Calculated properties

compound & space group & functional & remark & result \\
\hline
AlLaSr2O5 & #69 & DD-r2SCANH with spin-orbit coupling & - & calculated band-gap energy 6.2 eV \\
CaAl2P2 & P63/mmc & DD-r2SCANH & - & DD-r2SCANH minimum direct gap minus fundamental gap 1.61 eV \\
RbI2F & #123 & r2SCAN+rVV10 & - & magnetic moment per atom 0.0 μ_B/atom \\
Tl4CaO2 & #164 & r2SCAN meta-GGA & - & volumetric mass density 9.23 g cm⁻³; cohesive energy 3.48 eV per atom; DOS(EF) 0.258 per eV per atom \\
NbPbSe2 & #187 & DFT (PBEsol) & - & line resistivity at 8 nm linewidth and 300 K (square cross-section) 37.7 μΩ cm \\
ScTlTe2 & #194 & r2SCAN+rVV10 & - & average volume per atom 32 Å3/atom \\
BeSn4O8B2 & #81 & an independent-particle absorption spectrum (r2SCAN, shifted to HSE06's gap) & - & 589 nm birefringence 0.442; index of refraction at 589 nm 2.46; calculated absorption onset relative to the band gap 0.01 eV \\
CaSeO3 & #11 & optB86b-vdW & - & volumetric mass density 4.02 g cm⁻³; energy above the lowest-energy combination of other phases 42 meV per atom \\
KBe2Br3Cl2 & C2 & DFT (PBEsol) & without LO-TO splitting & highest phonon wavenumber at q = 0 (without LO–TO splitting) 600 cm⁻¹ \\
K3Cu3P2 & R-3m & DD-r2SCANH with spin-orbit coupling & - & DD-r2SCANH minimum direct gap minus fundamental gap 0.08 eV \\
TaAgOCl4 & #12 & r2SCAN+rVV10 & - & formation energy -1.6 eV per atom \\
KBr3 & #166 & r2SCAN+rVV10 & - & magnetic moment per atom 0.0 μ_B/atom \\